CaIrSn2 [Cmcm], (010) surface
functional: r2SCAN
work function: 3.02 eV

(001)-oriented BaCo₂Ge₂ surface [I4/mmm]
functional: r2SCAN
work function: 1.32 eV

(114)-oriented TiAl3-type VPt₃ surface
functional: r2SCAN
work function: 4.97 eV

(0001)-oriented D019 Fe₃Ge surface
functional: r2SCAN
work function: 4.70 eV

RbCu4S3 [P4/mmm], (001) surface
functional: r2SCAN
work function: 1.33 eV

(111)-oriented TaFeAs surface [Pnma]
functional: r2SCAN
work function: 4.31 eV

(101̄1)-oriented MnFeGa surface [P6₃/mmc]
functional: r2SCAN
work function: 4.15 eV

(130)-oriented CrB-type tantalum monoboride surface
functional: PBEsol
work function: 4.71 eV
observed: TaB (Cmcm): work function 2.89 eV

(112)-oriented VNiGe surface [Pnma]
functional: r2SCAN
work function: 4.65 eV

(130)-oriented Sc₃Ni₃Al surface [Cmcm], spin-unpolarized
functional: r2SCAN
work function: 3.85 eV

Nb5Ge3 [I4/mcm], (211) surface
functional: r2SCAN
work function: 4.26 eV

(001)-oriented Pd₂Ag₅Au₂ surface [P1̄]
functional: r2SCAN
work function: 4.78 eV

(101)-oriented MgNi₄As₂ surface [P4₂/mnm], spin-unpolarized
functional: r2SCAN
work function: 4.35 eV

LaRh3B2 [P6/mmm], (10-11) surface
functional: r2SCAN
work function: 3.32 eV

(001)-oriented Li₃SrPd surface [P2₁/m]
functional: r2SCAN
work function: 2.99 eV

(201̄)-oriented Fe₁₃Co₂ surface [C2/m]
functional: r2SCAN
work function: 3.96 eV

Nb5N6 [P63/mcm], (10-12) surface
functional: r2SCAN
work function: 3.35 eV

(213̄0)-oriented Li₂Pd surface [P6/mmm]
functional: r2SCAN
work function: 3.16 eV

LaAg2GaGe [P4/nmm], (112) surface
functional: r2SCAN
work function: 3.92 eV

(111)-oriented trinickel boride surface [Pnma], spin-unpolarized
functional: r2SCAN
work function: 4.73 eV

(210)-oriented TaMnCo₄ surface [F4̄3m]
functional: r2SCAN
work function: 4.20 eV

ZrNi2Al5 [I4/mmm], (116) surface, no spin
functional: r2SCAN
work function: 4.22 eV

(001)-oriented HfWSi surface [Pnma]
functional: r2SCAN
work function: 4.35 eV

(001)-oriented Mn₅SiB₂ surface [I4/mcm]
functional: r2SCAN
work function: 4.60 eV